Calculated properties

adsorbed CH3NCHCCH2 on θ-CuAl2(101) with mixed Al/Cu termination
functional: rev-vdW-DF2
shortest C–Al bond length between adsorbate and surface: 2.02 Å
shortest C–Cu bond length between adsorbate and surface: 2.02 Å
shortest N–Al bond length between adsorbate and surface: 1.90 Å
maximum C-C bond length within the adsorbate: 1.52 Å
r_max(C–N), adsorbate-internal bonds: 1.46 Å

C2H5 on the Al/Cu-terminated η2-CuAl(001) surface, with a the longest and b the shortest cell axis
functional: rev-vdW-DF2
shortest C–Al bond length between adsorbate and surface: 2.01 Å
r_max(C–H), adsorbate-internal bonds: 1.11 Å
C–C bond length in the adsorbate: 1.52 Å

CH3 adsorbed on an Al3Sc(111) surface terminated by aluminum and scandium and already carrying 3.0 cyclopentadienyl ligands per square nanometer, surface cell area 2.03 nm²
functional: rev-vdW-DF2
remark: the surface itself rearranges; may include a further rebuilding of the surface
shortest C–Al bond length between adsorbate and surface: 2.12 Å
shortest C–Sc bond length between adsorbate and surface: 2.57 Å
shortest H–Sc bond length between adsorbate and surface: 2.20 Å
r_max(C–H), adsorbate-internal bonds: 1.12 Å

Zr(cyclo[CCHCHCHCH])(CH3)2Cp adsorbed on Al-terminated D023-ZrAl3(110)
functional: rev-vdW-DF2
shortest C–Al bond length between adsorbate and surface: 2.06 Å
r_max(Zr–C), adsorbate-internal bonds: 2.58 Å
maximum C-C bond length within the adsorbate: 1.46 Å

CH3 adsorbed on Al-terminated RuAl(100) precovered with 5.6 Cl per nm², surface cell area 1.07 nm²
functional: rev-vdW-DF2
remark: the search may have missed a lower arrangement of the layer
shortest C–Al bond length between adsorbate and surface: 1.99 Å
r(C–H) within the adsorbate: 1.10 Å

CH3CCHCCH3 adspecies on the Al termination of Ni2Al3(10-11)
functional: rev-vdW-DF2
shortest C–Al bond length between adsorbate and surface: 2.04 Å
maximum C-C bond length within the adsorbate: 1.53 Å